Computed values

1. Mo$_3$O$_5$ (C2/c, no. 15): r2SCAN+U net magnetization 0.0 μ_B/atom
2. LaCoSi (P4/nmm): r2SCAN net magnetization 0.0 μ_B/atom
3. Mn2PdPt (Cmmm): r2SCAN net magnetization 0.0 μ_B/atom
4. Zr$_5$TiN$_2$ (Pmmm, no. 47): r2SCAN net magnetization 0.0 μ_B/atom